Computed values

Task: estimate the PBEsol result for Mg$_3$Cd$_4$S$_5$Se$_2$ (space group R3m).
Answer: volume 24.8 A^3/atom

Task: estimate the PBEsol result for Ge$_2$MnTe$_4$ (space group C2/m).
Answer: bulk modulus K 42 GPa

Q: What does HSE06 give for CuSnF6 (space group P-1) (-1.5% uniaxial strain along [010])?
A: The largest on-site spin moment is 0.868 Bohr magnetons, the strain energy is 0.244 meV atom⁻¹ and the uniaxial stress (tension positive) is -0.291 GPa.

Q: What does SevenNet-0 (machine-learned potential) give for NbMoN$_2$ (space group Pmc2$_1$)?
A: The bulk modulus K is 286 GPa.

Q: What does SevenNet-l3i5 (machine-learned potential) give for TaW5 (space group Cmmm) (-3.6% uniaxial strain along [001])?
A: The wavenumber of the lowest-lying optical phonon at the Brillouin zone centre (negative if imaginary) is 112.6 1/cm.

Q: What does PBEsol give for Ba$_3$ZrSn$_2$O$_9$ (space group P$\bar{3}$m1)?
A: The wavenumber of the lowest-lying optical phonon at the Brillouin zone centre (negative if imaginary) is 93.76 1/cm, the average electronic part of the relative permittivity is 4.715, the static refractive index n(0) averaged over directions is 2.171 and the n$_e$ − n$_o$ is -0.004.

Task: estimate the r2SCAN result for ScPt$_2$Zn (space group I4/mmm) (-2.25% uniaxial strain along [100], other dimensions held).
Answer: theoretical bandgap energy 0.00 eV

Task: estimate the HSE06 result for Ba2SrAl2As4 (space group C2/m).
Answer: theoretical bandgap energy 0.81 eV